Simulation summary

| Compound | Symmetry | Case | Method | Remark | Result | experimental value |
|---|---|---|---|---|---|---|
| tetragonal Li4Ba4MgB30 | No. 83 | - | r2SCAN | - | magnetic moment 0.00 Bohr magnetons per atom | - |
| tetragonal SiTe2 | No. 122 | - | r2SCAN+rVV10 | - | calculated direct gap E_g^dir 1.72 eV | - |
| orthorhombic CrP2N5 | No. 44 | - | r2SCAN+rVV10 | - | largest local moment 0.87 Bohr magnetons; magnetisation μ_0M 0.00 T; energy advantage of parallel spin alignment over the best alternative arrangement -114 meV per magnetic atom | - |
| rhombohedral NiMoO3 | No. 161 | - | r2SCAN+U | - | ρ 6.26 g/cc; formation energy with respect to competing phases 83 meV atom⁻¹ | - |
| Ti2AsF | P4/mmm | - | r2SCAN+rVV10 | - | formation energy -1.56 eV/atom | - |
| trigonal SrCd2Sb2 | No. 164 | - | HSE06 | - | calculated direct gap E_g^dir 0.67 eV | - |
| monoclinic MgZnBeO3 | No. 15 | - | r2SCAN | - | V/N 10.0 Å³/atom | - |
| tetragonal ZrMnPd6 | No. 123 | - | r2SCAN | the magnetic order is undecided | magnetic moment 0.00 Bohr magnetons per atom | - |
| rhombohedral AlAsF6 | No. 148 | - | r2SCAN+rVV10 | - | magnetic moment 0.00 Bohr magnetons per atom | - |
| monoclinic Ga2TaO3 | No. 11 | - | r2SCAN | - | magnetic moment 0.00 Bohr magnetons per atom | - |
| SnTeO4 | P21 | - | r2SCAN+rVV10 | - | calculated bandgap 1.54 eV | - |
| orthorhombic Fe2AlB2 | No. 55 | (201) slab | r2SCAN | - | work function φ 4.72 eV | - |
| 2H-NbTe2 | - | - | r2SCAN+rVV10 | - | ρ 7.02 g/cc; formation energy with respect to competing phases -48 meV atom⁻¹; E_coh 4.47 eV/atom; DOS at the Fermi level 0.47 per eV per atom | NbTe2 (hexagonal): density 7.62 g/cm³ |
| rhombohedral TiVRu4Ge2 | No. 166 | double counting: fixed, bands: r2scan, kelvin: 300 | r2SCAN+DMFT at 300 K with a fixed double counting, paramagnetic | - | charge gap of the paramagnetic DMFT solution 0.0 eV; largest long-lived local moment along one axis in paramagnetic DMFT 0.75 Bohr magnetons; largest unscreened (instantaneous) local moment along one axis within DMFT 1.93 Bohr magnetons | - |
| orthorhombic MoTcP2 | No. 25 | - | r2SCAN | - | shear modulus of elasticity 116 GPa; Young's modulus 299 GPa | - |
| hexagonal W2RuC | No. 187 | no spin | r2SCAN | - | V/N 12.7 Å³/atom | - |
| orthorhombic ZnNi3S4 | No. 36 | - | r2SCAN+rVV10 | - | calculated bandgap 0.88 eV | - |
| Sr2AgHgSnSb | P3m1 | - | r2SCAN+rVV10 | - | formation energy -0.76 eV/atom | - |
| tetragonal SrCuO2 | - | - | r2SCAN+U+rVV10 | - | compression modulus 127 GPa | - |
| monoclinic Al2C | No. 14 | - | r2SCAN | - | formation energy -0.12 eV/atom | - |
| monoclinic Ti6Ge | No. 12 | no spin | r2SCAN | - | formation energy -0.20 eV/atom | - |
| Hg3Cd4Te6I2 | Cm | (110) surface | r2SCAN | may be polar | surface energy σ 0.20 J m-2 | - |
| hexagonal Hg3AsSe4Br | No. 186 | - | r2SCAN+rVV10 | - | magnetic moment 0.00 Bohr magnetons per atom | - |
| monoclinic ScSb3Te6 | No. 11 | - | r2SCAN+rVV10 | - | ρ 5.82 g/cc; formation energy with respect to competing phases 57 meV atom⁻¹; E_coh 3.16 eV/atom | - |